DFT results

Compound & Symmetry & Case & Theory & Remark & Result \\
\hline
the reactant complex of the gas-phase insertion Mo((CH3)3CN)2Cl2 + SiF2 → Mo((CH3)3CN)2(SiClF2)Cl & - & singlet & ωB97M-V//ωB97X-D3(BJ) & not checked against measurements & relative enthalpy ΔH at 298 K (isolated reactants taken as zero) -28.2 kJ/mol \\
aniline adsorbed on AlN(0001), with OH on three in four of the top Al atoms and H2O on the rest & - & intact molecule, surface coverage 1.00 nm^-2 & r2SCAN+rVV10 & the slab has an unscreened polarization field; the surface is metastable, as it has a lower form & net Bader charge of the adsorbate 0.09 e; vacuum level shift upon adsorption -0.50 eV \\
surface-hydroxylated (0001) α-Al$_{2}$O$_{3}$ (areal density of bridging OH = 15.3 nm⁻²) & - & C atom (bonded to 2 H and 2 C; one of 2 alike) of intact adsorbed Mg(EtCp)2, 0.73 nm⁻² coverage & r2SCAN on r2SCAN+rVV10 geometries & partly dissociated, with a bond stretched by over 18% & atoms-in-molecules (AIM) charge on C in the ground state 0.08 e; C Bader charge (core-hole state, incl. hole charge) -1.08 e; extra electrons in the adsorbate's Bader volumes with the core hole relative to the ground state (overestimate of charge transfer) 0.07; difference between the highest and lowest initial-state C 1s shifts of like atoms 0.12 eV \\
MeSH adsorbed on Si(111), with one H on each top Si atom & - & intact molecule, surface coverage 0.87 nm^-2 & HSE06-D3//r2SCAN+rVV10 & not checked against measurements & adsorbate binding energy E$_{b}$ (more negative = stronger binding) -0.28 eV \\
a-SiO$_{2}$ with 4.1 surface OH sites per nm² & - & band of the wag of CH2 bonded to two C (one mode per cell) at the reacting site before the step O-H* + O-Si(nPr)Cl2* → (O)2Si(nPr)Cl* + HCl (earlier: Si(nPr)Cl3 binds at O-H and loses Cl as HCl), computational cell 1.5 nm² in area & rev-vdW-DF2 & not checked against measurements; one small patch, and a learned potential made the glass & infrared intensity I$_{⊥}$ (per cell, field perpendicular to the surface plane) 0.2 km/mol \\
hexagonal Ru & No. 194 & cleavage along a (0001) plane doped with Te at Ru sites, 3.95 Te atoms/nm² (1 per 4 primitive in-plane cells), charge-neutral supercell, cleavage plane between atomic layers 2.13 Å apart, Te in the crystal prior to cleavage & r2SCAN meta-GGA & - & Bader charge on Te 0.33 e; minimum Te-Ru distance 2.704 Å; out-of-plane expansion at the sheet 0.11 Å \\
interstitial fluorine just below the silicon-terminated (10-12) surface of TaSi$_{2}$ & - & weakest-bound of 10 F_ads per cell (9.8 nm⁻²) taken to its lowest-energy site with depth between 2.15 and 4.3 Å, the rest remaining F_ads & r2SCAN+rVV10 on rescaled rev-vdW-DF2 geometries & the same calculation in rev-vdW-DF2 missed its lab check on pure metals; the layer reconstructs the surface, and other reconstructions may be lower; metastable, as a structure with a displaced host atom lies lower; reference state: metastable, as a structure with a displaced host atom lies lower & energy difference ΔE with respect to F at the surface adsorption site 3.33 eV \\
SiH$_{2}$I adsorbate on the NiSi(111) slab with mixed Ni–Si termination and a pre-existing Ni adlayer of 7.8 atoms/nm² & - & slab area 1.16 × 10⁻¹⁴ cm² per cell & optB88-vdW//rev-vdW-DF2 & the same calculation in rev-vdW-DF2 missed its lab check on clean surfaces; a bond is so stretched that an adsorbate may be little more than its pieces & energy of formation from SiH$_{4}$(g), HI(g) and H$_{2}$(g) -3.17 eV; ΔE$_{ads}$ relative to the clean surface (positive = weaker adsorption) -1.29 eV \\
baddeleyite-type HfO$_{2}$ & - & Mg on the Hf site paired with Ta on the Hf site, charge 0, spin 1/2, about C1 symmetry, nucleus: Hf with 7 O at 2.03 to 2.21 Å, 2.17 Å from the atom with the most spin & PBEsol on HSE06 geometries & this charge is never the stable one & ∫(ρ↑ − ρ↓) dV over the atom's Voronoi cell -0.011 electrons \\
cubic Cu & No. 225 & Ga randomly substituted for Cu, 12.0 defects per 100 lattice sites, static lattice, directionally averaged & LDA + Kubo-Greenwood on PBEsol geometries & - & ρ$_{res}$ 8.8 μΩ cm; specific residual resistivity of the defects ρ$_{0}$/c 0.73 μΩ cm per % of sites \\
monocation [Ce(C$_{4}$H$_{4}$O$_{4}$)(H$_{2}$O)$_{8}$]⁺ in water solution & - & capped square antiprismatic, doublet, ligand bound by 1 carboxyl O; ligand, in any protonation state: succinate & B3LYP-D4/C-PCM with no outer waters & - & maximum harmonic frequency ω$_{max}$ 3842 cm⁻¹ \\
non-crystalline In–Ga–Zn oxide with [In]:[Ga]:[Zn] = 1:4:1 & - & H atom (neighbours In at 1.83 Å (which has 5 O); nearest O at 2.69 and 2.75 Å) at an O vacancy holding one H (charge 0; as H on metal; the missing O was bonded to 1 In, 1 Ga and 1 Zn; nearest metals Zn at 2.3 Å, Ga at 2.4 Å, In at 2.6 Å, Ga at 2.9 Å and Zn at 3.1 Å) & r2SCAN meta-GGA & not checked against measurements; a learned potential made the glass; this form is never the stable one in HSE06 & isotropic ¹H HFCC 14.3 MHz; A$_{min}$(¹H) (hyperfine principal value of smallest magnitude) 12.8 MHz; ¹H hyperfine interaction along the principal axis of second-strongest coupling 13.0 MHz; principal ¹H hyperfine coupling constant of greatest magnitude 17.1 MHz \\
the reaction O2* → 2 O* on Rh(211) precovered with 7.5 O per nm² & - & 1.07 nm² cell & harmonic transition-state theory on optB88-vdW//rev-vdW-DF2 & the same calculation in rev-vdW-DF2 missed its lab check on clean surfaces' barriers; an adsorbed state may be short-lived; the layer rearranges into a higher form than its reference, and a lower one may exist; no saddle, as the path falls straight to the products & log10(k$_{f}$/s⁻¹) at 200 °C 12.0; log10(k$_{f}$/s⁻¹) at 300 °C 12.1; log10(k$_{f}$/s⁻¹) at 400 °C 12.1 \\
amorphous In-Ga oxide (In:Ga = 1:1) & - & O atom (bonded to 3 Ga; 3.20 Å from the defect) at an O vacancy holding one H (charge -1; as H on metal; the missing O was bonded to 2 In and 1 Ga; nearest metals Ga at 1.5 Å, In at 1.8 Å, In at 2.3 Å, Ga at 3.0 Å and Ga at 3.3 Å) & r2SCAN meta-GGA & not checked against measurements; a learned potential made the glass; it may ionize in a larger cell; metals trap two of the electrons, and in HSE06 such forms are almost never as stable as charge +1; without the cell's charged background, about 0.2 eV higher per unit of positive charge; with the core hole its sign may differ & initial-state O 1s binding energy relative to the average for oxygen in the defect-free film 0.33 eV; initial-state contribution to the O 1s binding energy shift, referenced to the same atom with no defect present -0.52 eV \\
cubic diamond (C) & - & B on a lattice site paired with Sn on a lattice site, lowest-energy configuration for each charge state & HSE06 hybrid DFT & - & change in defect formation energy at -1.5% volumetric strain under hydrostatic deformation, charge state +1, Fermi level at the VBM 732 meV; change in defect formation energy at +1.5% volumetric strain under hydrostatic deformation, charge state +1, Fermi level at the VBM -717 meV; ΔE$_{f}$ at -2% biaxial strain in the (001) plane, lowest-energy defect orientation, q = +1, E$_{F}$ = E$_{VBM}$ 1814 meV; ΔE$_{f}$ at +2% biaxial strain in the (001) plane, lowest-energy defect orientation, q = +1, E$_{F}$ = E$_{VBM}$ -1467 meV; change in defect formation energy at -1% strain under uniaxial stress along [110] for charge state +1, most favorable orientation, Fermi level at the VBM 387 meV; change in defect formation energy at +1% strain under uniaxial stress along [110] for charge state +1, most favorable orientation, Fermi level at the VBM -426 meV \\
bixbyite In$_{2}$O$_{3}$ exposing an adsorbate-free (111) plane & - & surface In atom (bonded to 5 O, and to I of the adsorbate; 1.0 Å below the adsorbate-free surface's top heavy atom) beside reacted SiH2I2 (split into H2ISi (on O) and I (on In)), 0.56 nm⁻² coverage & r2SCAN on r2SCAN+rVV10 geometries & other products may be lower & atoms-in-molecules (AIM) charge on In in the ground state 1.85 e; In Bader charge (core-hole state, incl. hole charge) 2.22 e \\
cubic RuTi & No. 221 & one O atom captured by the Ti monovacancy & RPBE on rescaled r2SCAN geometries & not checked against measurements & log10 of the vacancy concentration per host atom required to trap 50% of the O at 100 °C -16.9; log10 of the vacancy concentration per host atom required to trap 50% of the O at 400 °C -9.8; log10 of the vacancy concentration per host atom required to trap 50% of the O at 800 °C -6.5 \\
bare Ir(111) & - & ordered monolayer of the amine C10H6F17N (R-NH2 → RNH2*, R = 1H,1H,2H,2H-perfluorodecyl), 3.14 molecules per nm², 2 per cell & optB88-vdW on rev-vdW-DF2 geometries & not checked against measurements; a thicker slab probably binds a little more strongly & SAM formation energy per molecule vs the unfunctionalized surface and gas-phase precursor (negative if exothermic) -2.33 eV \\
H diffusion along the Σ5 (001) twist grain boundary in bcc Mo & - & - & GGA-PBEsol & the same calculation in r2SCAN missed its lab check & [310] diffusion activation energy, migration plus any defect formation 0.42 eV; [-130] diffusion activation energy, migration plus any defect formation 0.42 eV; activation energy difference relative to bulk diffusion, along the easiest direction 0.25 eV; segregation-corrected activation energy difference, Q$_{gb}$ + E$_{seg}$ − Q$_{bulk}$ (easiest direction) -0.71 eV \\
RhSi & Pnma & dissolved Mg, rich limits set by the pure elements or spontaneous vacancies, ignoring other compounds & optB86b-vdW on r2SCAN geometries & the same calculation in r2SCAN missed its lab check & equilibrium activation energy for diffusion by the Si vacancy mechanism, relative to its most stable site (Rh-rich limit) 2.24 eV; activation energy for Si-vacancy-mediated diffusion at equilibrium under Si-rich conditions, referenced to the most stable site 4.86 eV \\
4H-SiC & P63mc & Be on Si's site next to interstitial O, 4H polytype, charge 0, on the Si site with 4 C at 1.89 to 1.90 Å & r2SCAN meta-GGA & such values missed their lab check & average initial-state Si 2p core-level shift (CLS, binding-energy scale) from pristine bulk for 3 atoms in the shell 3.1 Å from the defect center, higher in value of the shell's 2 environments -0.07 eV; silicon 2p initial-state core-level shift (CLS) in binding energy with respect to the pristine crystal, for the one atom with the lower value among 2 inequivalent types 3.2 Å from the center of the defect -0.11 eV; initial-state ΔE$_{B}$(Si 2p) w.r.t. perfect crystal (one atom at r = 3.2 Å from defect center, higher-valued of 2 site types at this r) -0.04 eV; ΔE$_{B}$(Si 2p) w.r.t. perfect bulk (initial-state approx., 1 atom, 3.3 Å from defect center) -0.24 eV; ΔE$_{B}$(C 1s) w.r.t. perfect bulk (initial-state approx., 1 atom, 3.5 Å from defect center) -0.06 eV \\
rhombohedral LaAlO$_{3}$ & - & F on the O site paired with Mg on the Al site, lowest-energy configuration for each charge state & DD-r2SCAN & rough, as the host's stress is far from linear; the supercell may bias an open shell's anisotropy; not checked against measurements & biaxial strain coefficient of the formation energy ((001) plane, tensile strain positive) in charge state +2, Fermi energy at the valence-band maximum -266 meV/%; strain sensitivity of the defect formation energy under [100] uniaxial tensile stress, signed minimum over orientations (q = +2, Fermi level at VBM) -82 meV/%; strain coefficient of the formation energy (tension positive) for uniaxial loading along [100] with free lateral relaxation, most positive over orientations, charge +2, Fermi level at E$_{V}$ -42 meV/% \\
non-crystalline In–Ga–Zn oxide with [In]:[Ga]:[Zn] = 1:2:1 & - & Ga atom (neighbours O at 1.83, 1.90 and 1.93 Å; H at 1.54 Å; nearest metal Zn at 2.82 Å; 1.54 Å from the defect) at an O vacancy holding one H (charge +1; as H on metal; the missing O was bonded to 1 In and 2 Ga; nearest metals Ga at 1.7 Å, In at 2.7 Å, Ga at 2.9 Å, Ga at 3.0 Å and Zn at 3.1 Å) & LAK on r2SCAN geometries & such values missed their lab check; a learned potential made the glass & ⁷¹Ga NMR quadrupolar coupling parameter C_Q -32.4 MHz; asymmetry parameter η of the electric field gradient tensor 0.60 \\
TiN(111), with a full layer of NH in the places of the next N & - & reaction N-H* + AlCl3 → N-AlCl2* + HCl (first ligand exchange), slab model with a 0.93 nm² lateral cell & transition-state theory on r2SCAN+rVV10 & this method missed its lab check on barriers; the products lie above the transition state & log10 k$_{ads}$→TS (k in s⁻¹) at 100 °C 1.4; log10 k$_{ads}$→TS (k in s⁻¹) at 200 °C 3.8; log10 k$_{ads}$→TS (k in s⁻¹) at 300 °C 5.3; log10 k$_{ads}$→TS (k in s⁻¹) at 400 °C 6.4 \\